Calculated properties

formula	symmetry	system	theory	remark	result
cubic indium aluminum phosphide (InAl3P4)	No. 215	Zr replacing In, alloy with an ordered atomic arrangement	r2SCAN with HSE06 band edges + a polaron self-interaction correction	such peaks were too low in GaN; this method missed its lab check on levels	PL peak position for radiative hole capture by the 0 charge state 1.52 eV
cubic indium aluminum arsenide (InAl3As4)	No. 215	Re replacing Al, alloy with an ordered atomic arrangement	r2SCAN with HSE06 band edges	such peaks were too low in GaN	PL peak position for radiative electron capture by the +1 charge state 1.25 eV
Ge4Se3S	P-1	H on S's site, an ordered alloy	r2SCAN+rVV10 with HSE06 band edges	such peaks were too low in GaN; this method missed its lab check on levels	PL peak position for radiative electron capture by the 0 charge state 0.50 eV
HfZrO4	Cmmm	Se on O's site, on the 4j site with 2 Hf + 1 Zr neighbours at a mean 2.10 Å	r2SCAN with HSE06 band edges	an unsure finite-size correction; such peaks were too low in GaN	PL peak position for radiative electron capture by the +6 charge state 1.22 eV